Q: What does r2SCAN+rVV10 give for Cmcm SnSe(010) on Fd-3m Si(100)?
A: The closest atomic contact across the interface is 2.35 Å and the dipole potential step across the interface is -0.910 eV.

Q: What does dielectric-dependent PBE0 give for the Al0.5La0.5O1.29N0.14/4H-SiC interface (remark: a learned potential made the glass)?
A: The calculated gate dielectric bandgap is 5.16 eV.

Task: estimate the r2SCAN+rVV10 with HSE06 band edges result for tetragonal AgInSe2(101)/orthorhombic AlGaN2(100) [wurtzite (11-20)].
Answer: valence band offset Ev(AgInSe2) − Ev(AlGaN2) 1.33 eV and conduction band offset Ec(AgInSe2) − Ec(AlGaN2) -2.17 eV

Task: estimate the r2SCAN meta-GGA result for the GaAs(110)–Pb interface.
Answer: interfacial energy per unit area (γ_int) 0.674 J/m2

Q: What does a dielectric-dependent hybrid with spin–orbit coupling give for SrTiO3/CaHfO3 grown on SrTiO3(001) (remark: this method failed a lab check: barrier for electrons)?
A: The conduction band offset Ec(CaHfO3) − Ec(SrTiO3) is 2.59 eV.

Q: What does r2SCAN+rVV10 give for P4/mmm TiAl(101) on I4/mcm KInTe2(100)?
A: The closest atomic contact across the interface is 2.65 Å and the dipole potential step across the interface is 0.388 eV.

Task: estimate the r2SCAN+rVV10 with HSE06 band edges result for tetragonal BaCu2O2(001)/tetragonal ThOS(001).
Answer: valence band offset Ev(BaCu2O2) − Ev(ThOS) 1.29 eV and conduction band offset Ec(BaCu2O2) − Ec(ThOS) 2.02 eV

Task: estimate the r2SCAN+rVV10 result for the hexagonal Zn(0001)/cubic Li2Te(111) interface (remark: this method failed a lab check: work of separation).
Answer: ideal work of separation (W_sep) 0.459 J/m2

Q: What does r2SCAN+rVV10 give for the tetragonal Cr5B3(001)/fcc Cu(100) interface, lattice match 2?
A: The ideal work of separation (W_sep) is 4.76 J/m2, the closest atomic contact across the interface is 2.17 Å and the contact potential difference is 0.221 eV.

Task: estimate the r2SCAN+rVV10 result for Fm-3m Pt(110) on Pnma LaRhO3(100).
Answer: closest atomic contact across the interface 1.96 Å and dipole potential step across the interface 0.858 eV

Task: estimate the r2SCAN+rVV10 result for F-43m GaP(110) on P4/nmm Bi2OS2(001), fit 2.
Answer: ideal work of separation (W_sep) 0.511 J/m2, closest atomic contact across the interface 2.11 Å and dipole potential step across the interface 0.554 eV

Task: estimate the r2SCAN+rVV10 result for the tetragonal WB(001)/triclinic In4Sn3O12(01-1) interface (remark: this method failed a lab check: work of separation).
Answer: ideal work of separation (W_sep) 2.16 J/m2

Task: estimate the r2SCAN+rVV10 result for the orthorhombic Ni2Ge(100)/hexagonal Ru(10-11) interface.
Answer: ideal work of separation (W_sep) 3.85 J/m2, closest atomic contact across the interface 2.36 Å and contact potential difference -0.139 eV

Q: What does r2SCAN+rVV10 give for the CsCl-type LiTl(110)/cubic TaN(100) interface, lattice match 2?
A: The ideal work of separation (W_sep) is 1.25 J/m2, the closest atomic contact across the interface is 2.06 Å and the contact potential difference is 0.632 eV.

Task: estimate the r2SCAN+rVV10 result for Pm-3m Cu3Au(100) on P-1 Nb2Se9(001) (remark: this method failed a lab check: work of separation).
Answer: ideal work of separation (W_sep) 2.04 J/m2

Task: estimate the r2SCAN+rVV10 with HSE06 band edges result for Ag(001) bonded to calcite-structured MgCO3(10−14).
Answer: Schottky barrier Φn 2.35 eV

Q: What does r2SCAN+rVV10 give for the tetragonal LaOBr(001)/rhombohedral Ba2BiSbO6(01-12) interface?
A: The closest atomic contact across the interface is 3.38 Å.

Task: estimate the r2SCAN+rVV10 result for the orthorhombic AlGaN2(100) [wurtzite (11-20)]/CdSb-type ZnAs(100) interface.
Answer: ideal work of separation (W_sep) 1.23 J/m2, closest atomic contact across the interface 2.00 Å and dipole potential step across the interface -0.704 eV

Task: estimate the HSE06 with spin–orbit coupling result for Ga0.8125Al0.1875As/Al0.25Ga0.75As0.8125Sb0.1875 grown on GaAs(001).
Answer: conduction band offset Ec(Al0.25Ga0.75As0.8125Sb0.1875) − Ec(Al0.1875Ga0.8125As) 0.104 eV, valence band offset Ev(Al0.1875Ga0.8125As) − Ev(Al0.25Ga0.75As0.8125Sb0.1875) -0.269 eV, calculated bandgap of Ga0.8125Al0.1875As 1.53 eV and calculated bandgap of Al0.25Ga0.75As0.8125Sb0.1875 1.37 eV

Task: estimate the r2SCAN+rVV10 result for the fcc Pt(100)/CsCl-type NdHg(110) interface, lattice match 3.
Answer: ideal work of separation (W_sep) 4.23 J/m2, closest atomic contact across the interface 2.76 Å and contact potential difference 2.32 eV

Task: estimate the r2SCAN+rVV10 result for the cubic InP(110)/cubic Y2Ti2O7(110) interface.
Answer: ideal work of separation (W_sep) 0.389 J/m2, closest atomic contact across the interface 1.67 Å and dipole potential step across the interface 1.44 eV

Task: estimate the HSE06 with spin–orbit coupling result for GaSb0.75As0.25/Ga0.375In0.625As grown on InP(001).
Answer: conduction band offset Ec(In0.625Ga0.375As) − Ec(GaAs0.25Sb0.75) -0.683 eV, valence band offset Ev(GaAs0.25Sb0.75) − Ev(In0.625Ga0.375As) 0.584 eV, calculated bandgap of GaSb0.75As0.25 0.634 eV and calculated bandgap of Ga0.375In0.625As 0.536 eV

Q: What does r2SCAN+rVV10 with HSE06 band edges give for cubic ZnS(110)/cuprite Cu2O(110)?
A: The valence band offset Ev(ZnS) − Ev(Cu2O) is -1.18 eV and the conduction band offset Ec(ZnS) − Ec(Cu2O) is 0.275 eV.

Task: estimate the r2SCAN+rVV10 result for the anti-ThCr2Si2-type La2BiO2(101)/hexagonal Zn(0001) interface.
Answer: ideal work of separation (W_sep) 0.950 J/m2, closest atomic contact across the interface 2.08 Å and contact potential difference -2.17 eV